| formula | symmetry | case | theory | remark | result |
|---|---|---|---|---|---|
| LiCdBO3(001) surface | P-1 | t_film = 11.0 Å | HISS+SOC | - | calculated bandgap 5.2 eV |
| LaAsP(001) surface | P21/c | t_film = 10.1 Å | PBEsol | doubtful | vacuum work function 3.3 eV |
| Pd2In3 | P-3m1 | Pd-site Ir (IrPd), substituted fraction x = 1/12 | PBEsol | - | substitutional energy 0.8 eV |
| Ti12Al4C7P | P-6m2 | two solute atoms far from each other | r2SCAN | - | d_min(P–P) 6.699 Å |
| CrNiP | Pnma | (010) surface, 5.2 Å film | HSE06 | not the ground state | N(E) within ~0.2 eV of EF 0.253 states/eV per atom; spin polarisation of the electronic states near the Fermi level 1.73 %; maximum local spin moment 3.426 μB |
| ordered Cd0.75Zn0.25Te | Pm | Cd-site Bi (BiCd) (site 1 of 3), substituted fraction x = 1/12 | r2SCAN | doubtful | substitutional energy 2.3 eV |
| La3Y2Sn3 | P63/mcm | - | r2SCAN | - | N(E) within ~0.4 eV of EF 0.856 states/eV per atom |
| KAg3ZrSeS3 | R3m | - | LAK | - | mean atomic volume 29 Å³ per atom |